Calculated properties

With DFT (r2SCAN), we obtain for the (111) surface of TaGaSi in Fdd2 a surface energy σ of 1.87 J/m².
Calculations on a (100)-oriented surface of rock salt VC in Fm-3m with DFT-PBEsol yield a surface energy σ of 1.51 J/m². In the lab, VC (Fm-3m) shows a mean surface energy of 1.35 J/m².
Calculations on a (10-6)-oriented surface of Ni3Ga2Al intermetallic in P1 (spin-unpolarized) with DFT (r2SCAN) yield a surface energy σ of 1.79 J/m².
With r2SCAN+rVV10, we obtain for a (010)-oriented surface of CuInTiS3 (copper indium titanium sulfide) in Cmcm a surface energy σ of 0.35 J/m².